According to r2SCAN on r2SCAN+rVV10 geometries, a surface N atom (bonded to 5 Ta, and to Mo of the adsorbate; 0.6 Å below the adsorbate-free surface's top heavy atom) beside intact adsorbed MoOCl4 on distorted, bare (100) slab of cubic TaN (adsorbed at a surface density of 0.65 × 10¹⁴ per cm²) (remark: the thin slab distorts; the surface is metastable, as it has a lower form; partly dissociated, with a bond stretched by over 18%; at best metastable, as a reacted form is lower) has a ground-state partial charge on N from Bader analysis of -1.76 e and a Bader charge of N with the core hole (hole charge included) of -1.46 e.
According to r²SCAN, Ti on Si's site next to a vacancy of N in β-Si3N4 in P63/m (on the N site with 3 Si neighbours at a mean 1.73 Å, net spin 0 μB at charge +3 and 1 μB at charge +2, in a metastable form at charge +3) (remark: one charge is never the lowest (negative U); one charge would lose its carrier to a band; such energies were too low in their lab check) has a vertical transition energy for radiative electron capture, initial charge state +3 of 4.12 eV and a vertical photoionization energy for hole emission from charge state +3 of 0.87 eV.
According to PBEsol, the band of the antisymmetric Si-Cl stretch of Cl bonded to Si (2 modes per cell) at the reacting site after the step SiCl4(g) → SiCl3* + Cl* (at two bonded surface atoms (bare Si and bare Si)) on Si(110) with adsorbed H covering the rest of the surface (1.3 nm² per periodic cell) (remark: the product may have lower forms) has an intensity-weighted mean harmonic frequency of 554 cm⁻¹.
At the ωB97M-V//ωB97X-D3(BJ) level, the gas-phase dissociation Sc(OEt)3⁺ → Sc(OEt)2⁺ + OEt (remark: not checked against measurements; a structure keeps a stray imaginary mode) shows a ΔE of dissociation at 0 K of 1.71 eV.
At the r²SCAN level, Ge$_\text{Zr}$–N$_\text{O}$ in monoclinic ZrO$_2$ in P2$_1$/c (charge state +3, at the O site coordinated by 3 Zr at 2.05–2.16 Å) shows a Bader charge on a single Zr atom at 3.4 Å from the defect centre of 2.65 e, a Bader charge on a single O atom at 3.5 Å from the defect centre of -1.38 e, a Bader charge on a single O atom at 4.2 Å from the defect centre of -1.31 e and a Bader charge on a single O atom at 5.4 Å from the defect centre of -1.34 e.
At the LDA level, rutile TiO$_2$ with 2 Ti replaced by In and 1 oxygen vacancy in a supercell of 24 formula units (lowest-energy ordering found, stress-free lattice, symmetry P1, ideal rutile axes chosen so that a ≤ b, single domain, mechanically clamped response at 0 K) (remark: the same calculation in r2SCAN+rVV10 missed its lab check; the rutile cell can't hold a distortion that may lower it; the cell is polar, so this may be a frozen ferroelectric's response; undoped rutile TiO2 comes out much too soft) shows an avg. static dielectric constant κ of 194, a zero-frequency relative permittivity along a of 165, an ε$_b$(0) of 181 and a total (ionic + electronic) dielectric constant in the c direction of 235.
According to BEEF-vdW on rescaled rev-vdW-DF2 geometries, subsurface interstitial O under the Si-terminated hexagonal MoSi2(10-11) surface (the most weakly bound atom of an adsorbed layer of 9.8 O atoms/nm² (7 per cell), with the others left on the surface, most stable site up to 2.15 Å deep) (remark: the same calculation in rev-vdW-DF2 missed its lab check on pure metals; the layer reconstructs the surface, and other reconstructions may be lower; a whole plane shifted sideways, so it may depend on the slab's size; metastable, as a structure with a displaced host atom lies lower) has an energy difference ΔE with respect to O at the surface adsorption site of 1.04 eV.
At the r2SCAN+rVV10//rev-vdW-DF2 level, the reaction O2* → 2 O* on Al/Cu-terminated η2-CuAl(001) (axes b < c < a) (remark: not checked against measurements) shows a Δ$_r$E for separately adsorbed species of -3.99 eV.
At the r2SCAN ΔSCF on r2SCAN+rVV10 geometries level, a Mo atom (in C10H26MoN3O; bonded to 3 N and O, and to O of the surface) of the adsorbed product of the step O-Mo(NtBu)2(NMe2)* + H2O → O-Mo(NtBu)(NHtBu)(NMe2)(OH)* (earlier: Mo(NtBu)2(NMe2)2 binds at O-H and loses NMe2 as HNMe2) on α-cristobalite SiO$_2$ (101) with silanol number α$_{OH}$ = 4.9 nm⁻² (single silanols) (adsorbed at a surface density of 0.61 × 10¹⁴ per cm²) (remark: not checked against measurements; the product may have lower forms; less sure for a transition metal in a compound) shows a core-level Mo 3d5/2 binding-energy shift (relative to Mo bonded to 4 N in gaseous Mo(NtBu)2(NMe2)2) of 1.72 eV, an initial-state part of the Mo 3d5/2 shift (relative to Mo bonded to 4 N in gaseous Mo(NtBu)2(NMe2)2) of 2.30 eV and a final-state (screening) part of the Mo 3d5/2 shift (relative to Mo bonded to 4 N in gaseous Mo(NtBu)2(NMe2)2) of -0.58 eV.
According to r2SCAN+rVV10, initially bare Ir(100), after adsorbing 6.8 N per nm² (1.18 nm² cell) has a ⟨q$_{Bader}$⟩ before modification, surface Ir sites taking up 1 added N of -0.06 e, an average Bader charge on surface Ir atoms with 1 added N, after surface modification of 0.25 e, an average initial length of the Ir–Ir back bonds left unbroken by the modification, for surface Ir atoms that bond to 1 added N of 2.673 Å and a mean interatomic distance along intact Ir–Ir back bonds in the modified surface, for surface Ir binding 1 added N of 2.734 Å.
According to ωB97X-D3(BJ), the SiF$_2$(OH)$_2$···H$_2$O precursor complex on the gas-phase protolysis pathway to SiF(OH)$_3$ + HF (in the singlet electronic state) has a r_H–F (bond formed during the reaction) of 4.11 Å and a H-F Mayer bond order (bond formed by the reaction) of 0.00.
According to transition-state theory on r2SCAN+rVV10, a single Sn atom adsorbed on Pt(100) (remark: this method missed its lab check on barriers) has a hopping rate per path in the easiest direction at 25 °C of 0.0087 s⁻¹, a hopping rate per path in the easiest direction at 100 °C of 7.1 s⁻¹, a hopping rate per path in the easiest direction at 250 °C of 15000 s⁻¹ and a hopping rate per path in the easiest direction at 400 °C of 1e+06 s⁻¹.
According to ωB97X-D3(BJ), the gas-phase proton-transfer reaction GeCl$_3$OCH$_3$ + CH$_3$OH → GeCl$_2$(OCH$_3$)$_2$ + HCl has an entropy of activation at 298 K and 1 bar (singlet pathway, from separated reactants) of -178.3 J/(mol K) and a change in zero-point energy on going from the free reactants to the singlet transition state of -0.4 kJ mol⁻¹.
At the HSE06 on r2SCAN geometries level, an O atom (bonded to 4 Zn; 3.70 Å from the defect) at an O vacancy with one H 3.7 Å away (charge -1; as H on metal; the missing O was bonded to 2 Ga and 1 Zn; the metals nearest to the vacant site are Zn at 1.4 Å, In at 1.9 Å, Zn at 2.3 Å, Ga at 3.0 Å and Zn at 3.3 Å) in amorphous phase of In-Ga-Zn-O with 1:1:2 cation stoichiometry (remark: such values missed their lab check; a learned potential made the glass; metals trap two of the electrons, and in HSE06 such forms are almost never as stable as charge +1) shows a C_Q (e²qQ/h) of ¹⁷O of 1.16 MHz.
At the optB86b-vdW on r2SCAN geometries level, Cd diffusing interstitially in HfN in Fm-3m (remark: not checked against measurements) shows a 3D migration barrier of 2.66 eV, a dissolution energy of Cd at the rate-limiting saddle point (reference: bulk cadmium) of 14.79 eV, an E$_{int}$ − E$_{min}$, with E$_{int}$ for the true interstitial and E$_{min}$ for the lowest-energy form, on a host site of 2.01 eV and an interstitial migration energy E$_m$ along a path that never takes a substitutional site of 0.64 eV.
At the HSE06 level, the Ti$_\text{i}$ defect in ordered AlSb$_{0.5}$As$_{0.5}$ in P-4m2 (alloy with an ordered atomic arrangement) (remark: a lower state may be missing; a further charge may be stable; this method missed its lab check) shows a highest stable defect charge state of 2 e and a q$_{min}$ (lowest stable charge state) of 0.00 e.
According to LC-ωPBE-D3(BJ)/SMD//B3LYP-D4, the cleavage of the Zn–O bond of the Zn(OH)(H$_2$O)$_2$–OGa(OH)$_2$(H$_2$O) cluster by H$_3$PO$_4$ in aqueous solution (model of In, Ga, Zn or Sn oxide, e.g. IGZO or ITO) (with 3 extra explicit water molecules and 1 M etchant, route where the new group first attaches to the metal) (remark: this method missed its lab check; the change with temperature is unreliable; the metal has fewer neighbors than in many solids, so may react far more easily than its film; the metal may hold too few waters; ωB97M-V's barriers on metals are below measured ones; forms with a further bridge, which can be much lower, were left out) has a log10 of the per-bond transition state theory rate in s⁻¹ at 80 °C in 1 M etchant of 9.1 and a log10 of the per-bond transition state theory rate in s⁻¹ at 160 °C in 1 M etchant of 9.5.
At the ωB97M-V/SMD//B3LYP-D4 level, the second transition state in the aqueous oxidation of the Si-Ge bond of Si(GeH3)2(OH)-GeH3 (a cluster model of SiGe) by H2O2 with F⁻ (3 further explicit waters, etchant at 1 mol/L, its parts already together, multistep oxidation; at this point: Ge-O forms, Si-Ge breaks, O-O breaks and H transfer) shows a Si(central)–Ge(leaving) Wiberg index of 0.72, a central Si atomic charge (IAO) of 0.92 e and an IAO charge q(Ge) of the leaving atom of 0.15 e.
At the r²SCAN level, O$_\text{As}$–H$_\text{i}$ in GaAs (charge 0, C3v symmetry, local vibrational mode: the 2nd highest of 4, shared by the defect's O and H, 2-fold degenerate) (remark: the cell may be too small) shows a proportion of the vibrational mode's kinetic energy localised on the hydrogen of the defect of 0.73 and a proportion of the vibrational mode's kinetic energy localised on the oxygen of the defect of 0.21.
According to r²SCAN, Mg$_\text{Al}$–S$_\text{N}$ in AlN (lowest-energy configuration for each charge state) (remark: not checked against measurements) has a relaxation volume in charge state +1 with the Fermi level at the valence band maximum of 16.4 Å^3, a relaxation volume for q = +1, E$_F$ at the CBM of 23.2 Å^3, a formation energy shift per percent of tensile biaxial (001) strain, q = +1, at E$_F$ = E$_V$ of -289 meV/%, a strain derivative of the defect formation energy for uniaxial stress along [100] (tensile strain positive), charge state +1, E$_F$ at the VBM, minimum over defect orientations of -120 meV/% and a formation energy change per unit tensile strain under [100] uniaxial stress, highest value over orientations, q = +1, E$_F$ at the valence band maximum of -94 meV/%.
According to HSE06 on r2SCAN geometries, a Zn atom (with a share of the trapped electrons; neighbours O at 1.91 and 1.97 Å; nearest metal Ga at 2.49 Å; 1.5 Å from the defect) at an O vacancy (charge 0; the missing O was bonded to 2 In, 1 Ga and 1 Zn; nearest metals Zn at 1.5 Å, Ga at 1.6 Å, In at 2.7 Å, In at 2.7 Å and Zn at 3.2 Å) in amorphous phase of In-Ga-Zn-O with 2:1:2 cation stoichiometry (remark: such values missed their lab check; a learned potential made the glass) has a C_Q(⁶⁷Zn) of 44.3 MHz and an EFG tensor asymmetry of 0.55.
At the PBEsol on HSE06 geometries level, an O vacancy (charge 0; 1.8 Å into the amorphous ZrO2 from the interface; nearest its centre are Zr at 2.1 Å, Zr at 2.2 Å and O at 2.3 Å) in a stack of amorphous ZrO2 on amorphous Al2O3 (remark: atoms' shifts narrowly missed their lab check; one small model of the interface) shows a defect-induced initial-state O 1s CLS of a single atom at 3.2 Å from the centre of the defect of 0.02 eV, a defect-induced initial-state Zr 3d CLS of a single atom at 3.4 Å from the centre of the defect of 0.02 eV, a defect-induced initial-state Zr 3d CLS of a single atom at 3.5 Å from the centre of the defect of -0.02 eV and a defect-induced initial-state Al 2p CLS of a single atom at 3.6 Å from the centre of the defect of 0.11 eV.
At the harmonic transition-state theory on optB88-vdW//rev-vdW-DF2 level, the H$_2$* + Cl* → HCl* + H* step on Co/Si-terminated CoSi(100) bearing a Cl precoverage of 8.5 atoms per nm² (slab cell with a surface area of 1.17 nm²) (remark: the same calculation in rev-vdW-DF2 missed its lab check on clean surfaces' barriers; the surface itself rearranges; the layer rearranges into a higher form than its reference, and a lower one may exist; the barrier may be too high, as the path starts above the reactants' lowest state) shows a base-10 logarithm of the per-site forward rate constant in s⁻¹ at 200 °C and unit coverages of 4.2, a base-10 logarithm of the per-site forward rate constant in s⁻¹ at 300 °C and unit coverages of 5.7 and a base-10 logarithm of the per-site forward rate constant in s⁻¹ at 400 °C and unit coverages of 6.7.
At the transition-state theory on RPBE//r2SCAN+rVV10 level, the reaction NH3(g) + CH3* → NH2* + CH4(g) (exchange with a surface group; the molecule's H atom bonds to the surface group's C atom, and the rest of the molecule stays on the surface) at a surface Ga atom on otherwise H-covered Al$_{0.5}$Ga$_{0.5}$N(0001) surface (H on three top atoms in four, a neighbouring Ga bears H, 1.02 nm² cell) (remark: not checked against measurements; one random arrangement of the alloy) shows a log10(k$_f$/s⁻¹) at 700 °C starting from the adsorbed pre-reaction complex of 6.1, a log10(k$_f$/s⁻¹) at 900 °C starting from the adsorbed pre-reaction complex of 7.4 and a log10(k$_f$/s⁻¹) at 1100 °C starting from the adsorbed pre-reaction complex of 8.2.